{"compound": "Li2 Mn3 O12 Te2", "space_group": "R-3, #148", "method": "DFT (r2SCAN)", "calculated band gap [eV]": 1.35}